Calculations on an H atom (neighbours Ga at 1.59 Å (which has 4 O); nearest O at 2.49 and 2.60 Å) at an O vacancy holding one H (charge -1; as H on metal; the missing O was bonded to 2 In and 2 Ga; nearest metals Ga at 1.8 Å, Ga at 2.3 Å, In at 2.5 Å, Zn at 3.4 Å and In at 3.5 Å) in amorphous InGaZnO4 (cooled at 270 K/ps) with HSE06 on r2SCAN geometries (remark: such values missed their lab check, which had only other elements; a learned potential made the glass; the structure isn't a minimum in HSE06; it may ionize in a larger cell; metals trap two of the electrons, and in HSE06 such forms are almost never as stable as charge +1; includes a lasting rearrangement of the glass) yield an electric quadrupole coupling constant C_Q of the ²H nucleus of 0.060 MHz and a ηQ of 0.15.